DFT results

SiO2(101) (α-cristobalite, 4.9 single silanols/nm²), reaction O-H* + GeF4 → O-GeF3* + HF (first ligand exchange), in-plane supercell area of 1.63 nm² by r2SCAN+rVV10 (remark: not checked against measurements) -> adsorption energy E_ads of the reactant (negative = exothermic) -0.74 eV, ΔE_rxn (separated reactants → separated products) -0.17 eV
clean Ge(111)-2×2 with adatoms, reaction NH3(g) → NH2* + H* (dissociative adsorption; NH2 goes to the Ge adatom and H to the Ge rest atom) at an adatom and the nearest rest atom (bare Ge and bare Ge), 1.66 nm² cell by r2SCAN+rVV10 (remark: not checked against measurements) -> E_ads before reaction (negative = bound) -0.45 eV, energy of the product relative to the separated reactants -0.52 eV
Si(100)-(2×1):H with one H per dimer atom, etch step (*Si)2(*SiH)SiI + I2(g) → (*Si)(*SiH)SiI2 + *SiI (I2 breaking the Si-Si back bond), simulation cell of 1.18 nm² by RPBE//r2SCAN+rVV10 (remark: not checked against measurements) -> adsorption energy E_ads before reaction (negative = exothermic) 0.18 eV, E(product) − E(separated reactants) 1.64 eV
Si-H/NH-terminated β-Si3N4(0001) at 6.0 and 6.0 nm⁻² respectively, etch step (*N)2(*NH)SiH + HF(g) → (*N)(*NH)SiHF + *NH (HF breaking the Si-N back bond (to *N)), simulation cell of 1.50 nm² by RPBE//r2SCAN+rVV10 (remark: not checked against measurements) -> adsorption energy E_ads before reaction (negative = exothermic) -0.13 eV, E(product) − E(separated reactants) 0.58 eV, energy change on forming the product from the separated reactants at the most favourable site identified -0.14 eV